DFT results

[r2SCAN+rVV10] amorphous As17Ge16Se67 (remark: a learned potential made the glass): density = 4.25 g/cm³
[HSE06] non-crystalline Ta28.57O71.43, Fe in an interstitial position (remark: this method failed its lab check; a learned potential made the glass): standard deviation over sites of the transition level above valence band (+3/+2) = 0.12 eV, standard deviation over sites of the transition level above valence band (+2/+1) = 0.14 eV, standard deviation over sites of the transition level above valence band (+1/0) = 0.21 eV
[HSE06] amorphous InGaZnO4, B on Ga's site (remark: this method failed its lab check; a learned potential made the glass; the carrier often lies away from the defect): standard deviation over sites of the transition level above valence band (+1/0) = 0.19 eV
[r2SCAN] a-Ca64Ti26La10 (remark: a learned potential made the glass; the alloy has partly unmixed): density = 2.40 g/cm³